* hafnon (HfSiO$_4$), silicon antisite on the hafnium site next to a silicon antisite on the hafnium site, lowest formation energy configuration for each q: HSEsol (remark: not checked against measurements) defect relaxation volume for q = 0 -11.5 Å^3, slope of the defect formation energy versus biaxial strain in the (001) plane (tensile positive) for charge state 0 145 meV/%, strain derivative of the defect formation energy for uniaxial stress along [100] (tensile strain positive), charge state 0, minimum over defect orientations -102 meV/%, strain derivative of the defect formation energy for uniaxial stress along [100] (tensile strain positive), charge state 0, maximum over defect orientations 239 meV/%